Calculated properties

| formula | theory | remark | result |
|---|---|---|---|
| SnO₂-Ga₂O₃-SiO₂-HfO₂ glass (molar ratio 52.3:16.3:23.3:8.1) | r²SCAN with HSE06's shift | a learned potential made the glass | refractive index at 633 nm 1.909 |
| Al₂O₃-MgO-HfO₂ glass (molar ratio 53.8:36.9:9.2) | r²SCAN+rVV10 | a learned potential made the glass; this method failed its lab check; its conductivities tend to be low | Allen-Feldman thermal conductivity (600 K) 1.68 W/(m K) |
| La₂O₃-TeO₂ glass (molar ratio 18.3:81.7) | r²SCAN+rVV10 | a learned potential made the glass | Cahill-Pohl minimum thermal conductivity at 300 K 0.56 W/(m K); Cahill-Pohl minimum thermal conductivity at high temperature 0.59 W/(m K); longitudinal speed of sound 3.27 km/s; transverse speed of sound 1.80 km/s |
| In₂O₃-SnO₂-ZnO-WO₃ glass (molar ratio 33.3:33.3:25.3:8) | r²SCAN+rVV10 | a learned potential made the glass | density 6.652 g/cm³; Young's modulus 98.180 GPa; mean coordination of the cations 5.436; mean bond length 2.092 Å; formation energy -1.779 eV/atom |
| SnO₂-GeO₂ glass (30 mol% GeO₂, balance SnO₂) | r²SCAN+rVV10 | a learned potential made the glass | harmonic heat capacity (500 K) 0.481 J/(g K); harmonic heat capacity (600 K) 0.499 J/(g K) |
| Al₂O₃-GeO₂-SiO₂-SrO glass (molar ratio 20.5:37.3:36.1:6) | r²SCAN+rVV10 | a learned potential made the glass; this method failed its lab check; its conductivities tend to be low | Allen-Feldman thermal conductivity at 300 K 0.768 W/(m K); thermal diffusivity at 300 K 0.383 mm²/s |
| amorphous Al55Hf45 oxynitride with 42% N | r²SCAN+rVV10 | a learned potential made the glass | Cahill-Pohl minimum thermal conductivity at 300 K 1.1 W/(m K); Cahill-Pohl minimum thermal conductivity at high temperature 1.3 W/(m K); longitudinal speed of sound 5.74 km/s; transverse speed of sound 3.09 km/s |
| amorphous Al46La38Hf16 oxide | r²SCAN+rVV10 | a learned potential made the glass | electronic dielectric constant 3.62; static dielectric constant 17.1 |